Calculated properties

rhodium monosilicide (Pnma), one S atom captured by the Rh monovacancy, S coordinated by 4 Si and 1 Rh; DFT-r2SCAN; S vibrational energy ħω (lowest of three modes, frozen host lattice) 32 meV; ħω_2 of S in the frozen host (ω1 ≤ ω2 ≤ ω3) 42 meV; highest vibrational mode energy ħω of S (host atoms fixed) 42 meV